MACE-MPA-0+D3(BJ) (machine-learned potential) gives bismuth incorporated on the tellurium sublattice (site 2 of 3) in ordered ZnS<sub>0.5</sub>Te<sub>0.5</sub> (Cm) (substituted fraction x = 1/9) an energy of substitution of 1.51 eV. GGA-PBEsol gives iron incorporated on the cobalt sublattice in VCoPtPd (I-4m2) (substituted fraction x = 1/8) (remark: doubtful) an energy of substitution of -0.02 eV. mBEEF predicts that titanium incorporated on the zirconium sublattice in Hf<sub>3</sub>Zr<sub>3</sub>VBi<sub>2</sub> (P31m) (substituted fraction x = 1/9) (remark: doubtful: it includes the strain energy of another functional's geometry) has an energy of substitution of 0.52 eV. GGA-PBEsol predicts that lutetium incorporated on the zirconium sublattice (6-fold site) in hexagonal ZrO (substituted fraction x = 1/18) has an energy of substitution of -0.45 eV. r²SCAN gives iron incorporated on the cobalt sublattice (8-fold site) in Co<sub>3</sub>Cu<sub>2</sub>Al<sub>8</sub> (Cmmm) (substituted fraction x = 1/6) an energy of substitution of 1.15 eV. SOGGA gives bismuth incorporated on the tellurium sublattice in Sn<sub>3</sub>Te<sub>2</sub>S<sub>2</sub> (P-1) (substituted fraction x = 1/10) (remark: doubtful: it includes the strain energy of another functional's geometry) an energy of substitution of 0.62 eV. r²SCAN predicts that Cd substituting for In (site 2 of 4) in HgIn4P4S (R3m) (1 in 16) has an energy of substitution of 1.24 eV. MACE-MPA-0 (machine-learned potential) predicts that gallium incorporated on the zinc sublattice (8-fold site) in Ca<sub>4</sub>Zn<sub>3</sub>Sn (R-3m) (substituted fraction x = 1/12) has an energy of substitution of -0.51 eV. MACE-MPA-0 (machine-learned potential) predicts that bismuth incorporated on the tin sublattice (site 2 of 3) in ordered Sn<sub>0.3</sub>Ge<sub>0.1</sub>Si<sub>0.6</sub> (R3m) (substituted fraction x = 1/12) has an energy of substitution of 0.78 eV. r2SCAN+D3(BJ)-ATM+SOC gives carbon incorporated on the nitrogen sublattice (next to 6 Nb) in TiNb<sub>2</sub>N<sub>3</sub> (P-6m2) (substituted fraction x = 1/12) an energy of substitution of 2.17 eV. r2SCAN+SOC gives antimony incorporated on the bismuth sublattice in Ti<sub>6</sub>PdBi (Pm-3) (substituted fraction x = 1/4) an energy of substitution of -1.26 eV. PBEsol+D3(BJ) gives Cl substituting for Se (site 3 of 3) in SbSe (P-3m1) (1 in 24) (remark: doubtful: it includes the strain energy of another functional's geometry) an energy of substitution of 0.09 eV. r²SCAN gives aluminum incorporated on the silicon sublattice (site 3 of 6) in GeSi<sub>3</sub>C (R3m) (substituted fraction x = 1/18) an energy of substitution of 1.19 eV. PET-OMat-S (machine-learned potential) gives Rh substituting for V in VSe (P63/mmc) (1 in 18) (remark: not the ground state) an energy of substitution of 0.63 eV. GGA-PBEsol gives silver incorporated on the copper sublattice in HfCu<sub>4</sub>Al (F-43m) (substituted fraction x = 1/16) an energy of substitution of 0.71 eV. r²SCAN gives indium incorporated on the zinc sublattice (site 1 of 2) in ordered Mg<sub>0.2</sub>Zn<sub>0.8</sub> (C2/m) (substituted fraction x = 1/24) (remark: doubtful) an energy of substitution of 0.17 eV. DFT-LDA predicts that zinc incorporated on the thallium sublattice in Tl<sub>2</sub>AlF<sub>5</sub> (Cmcm) (substituted fraction x = 1/8) (remark: doubtful: it includes the strain energy of another functional's geometry) has an energy of substitution of 2.17 eV. r²SCAN predicts that sodium incorporated on the indium sublattice (11-fold site) in Ni<sub>2</sub>In<sub>3</sub> (P-3m1) (substituted fraction x = 1/27) has an energy of substitution of 1.09 eV. BEEF-vdW gives tin incorporated on the gallium sublattice (site 3 of 3) in Ca<sub>2</sub>Cu<sub>3</sub>ZnGa<sub>4</sub> (P-4m2) (substituted fraction x = 1/16) (remark: doubtful: it includes the strain energy of another functional's geometry) an energy of substitution of 0.06 eV. GGA-PBEsol gives indium incorporated on the gallium sublattice in ordered Ga<sub>0.5</sub>Al<sub>0.5</sub>As<sub>0.25</sub>Sb<sub>0.75</sub> (P-4m2) (substituted fraction x = 1/8) an energy of substitution of 0.15 eV. DFT-LDA gives selenium incorporated on the oxygen sublattice (site 1 of 9) in breyite (CaSiO<sub>3</sub>) (P-1) (substituted fraction x = 1/36) (remark: doubtful: it includes the strain energy of another functional's geometry) an energy of substitution of 5.53 eV. r2SCAN+D3(BJ) predicts that tin incorporated on the indium sublattice in InGeTe (R-3m) (substituted fraction x = 1/8) has an energy of substitution of 1.07 eV. HSE gives carbon incorporated on the boron sublattice in ordered Ba<sub>0.5</sub>Sr<sub>0.5</sub>Pt<sub>4</sub>B (P6/mmm) (substituted fraction x = 1/6) an energy of substitution of 2.46 eV. GGA-PBEsol predicts that lead incorporated on the indium sublattice (6-fold site) in brownmillerite Ba<sub>2</sub>In<sub>2</sub>O<sub>5</sub> (substituted fraction x = 1/8) has an energy of substitution of 1.94 eV.